First-principles data

Task: estimate the HSE06 hybrid DFT result for an aluminum-for-zinc substitution in AuZnGe in F4̄3m (1 in 8).
Answer: electronic density of states near the Fermi level (within about 0.4 eV) 0.241 states/eV per atom

Q: What does HSE06 hybrid DFT give for a slab model of the (010) surface of La₃Pd₃Ge (about 9 Å thick (on the ordered crystal's own axes), with Lu for the outermost La)?
A: The electronic density of states near the Fermi level (within about 0.2 eV) is 0.518 states/eV per atom.

Q: What does PET-OMat-S (machine-learned potential) give for a zinc-for-silicon substitution (next to 8 Mn and 6 Si) in Mn₃Si₄ in I4/mmm (1 in 20)?
A: The energy of substitution is 1.08 eV.

Task: estimate the r2SCAN+D3(BJ) result for Hf₂VSe₆ in R3̄.
Answer: cell volume per atom 23.3 Å3/atom

Q: What does r2SCAN meta-GGA give for Au₂InSbO₄ in P2/m?
A: The energy of mixing ΔE_mix (reference states: AuInO₂ and AuSbO₂, both in space group R3̄m) is -17.50 meV per atom.

Task: estimate the r2SCAN meta-GGA result for a germanium-for-arsenic substitution (site 2 of 3) in InAl₅N₃As₃ in Cm (1 in 9).
Answer: theoretical occupied-unoccupied gap 0.000 eV

Task: estimate the r2SCAN meta-GGA result for Sr₄Cd₂BiSb₃ in Cm.
Answer: harmonic mean of the directional hole effective masses 0.220 m_0 and energy of mixing ΔE_mix (reference states: Sr₂CdSb₂ and Sr₂CdBi₂, both in space group Cmc21) 1.022 meV per atom

Task: estimate the PET-OMat-S (machine-learned potential) result for the (110) surface of Sc2RuNi in P4/mmm (13.5 Å film).
Answer: surface energy per unit area 1.60 J/m2